DFT results

crystal	symmetry	system	functional	result	expt.
Au3BaGe	I4mm	-	r2SCAN	ρ 11.33 g/cc; E_hull (compound itself excluded from the hull) 22 meV/atom; cohesion energy 3.80 eV per atom; density of states at the Fermi energy 0.45 per eV per atom	-
PbTlRh3S2	R-3m	-	r²SCAN+rVV10	ρ 10.02 g/cc; E_hull (compound itself excluded from the hull) 25 meV/atom; cohesion energy 4.61 eV per atom; density of states at the Fermi energy 0.23 per eV per atom	-
ReNbSi	Ima2	-	r2SCAN	ρ 11.36 g/cc; E_hull (compound itself excluded from the hull) -74 meV/atom; cohesion energy 6.79 eV per atom; density of states at the Fermi energy 0.43 per eV per atom	-
α-SnS	Pnma	-	r²SCAN+rVV10	ρ 5.10 g/cc; E_hull (compound itself excluded from the hull) -87 meV/atom; cohesion energy 3.79 eV per atom	density = 5.197 g/cm³ (herzenbergite, calculated from X-ray cell), cohesive energy = 682 kJ/mol, or 3.53 eV per atom (heats of formation)
PtZr3C	Pnma	-	r2SCAN	ρ 8.90 g/cc; cohesion energy 7.01 eV per atom; density of states at the Fermi energy 0.289 per eV per atom	-
monoclinic WMgO4	-	-	r2SCAN	ρ 6.89 g/cc; E_hull (compound itself excluded from the hull) -99 meV/atom; cohesion energy 6.16 eV per atom	density = 6.89 g/cm³
Zn3NiMg2	R-3m	-	r²SCAN+rVV10	ρ 5.68 g/cc; E_hull (compound itself excluded from the hull) -40 meV/atom; cohesion energy 2.51 eV per atom; density of states at the Fermi energy 0.29 per eV per atom	-
Fe64Si63Sb	Pm-3m	NM calculation	r2SCAN	ρ 6.94 g/cc; cohesion energy 4.89 eV per atom; density of states at the Fermi energy 0.22 per eV per atom	-
Ag3Ga	P-6m2	-	r²SCAN+rVV10	ρ 9.77 g/cc; E_hull (compound itself excluded from the hull) 25 meV/atom; cohesion energy 3.13 eV per atom; density of states at the Fermi energy 0.23 per eV per atom	-
CrMg32Bi15O72	P3	-	r2SCAN	ρ 6.22 g/cc; E_hull (compound itself excluded from the hull) 17 meV/atom; cohesion energy 4.53 eV per atom	-
Bi2PdLi	P-3m1	-	r²SCAN+rVV10	ρ 9.67 g/cc; E_hull (compound itself excluded from the hull) 12 meV/atom; cohesion energy 3.15 eV per atom; density of states at the Fermi energy 0.32 per eV per atom	-
K2CuSb	Cmcm	-	r2SCAN	ρ 3.37 g/cc; E_hull (compound itself excluded from the hull) 14 meV/atom; cohesion energy 2.45 eV per atom	-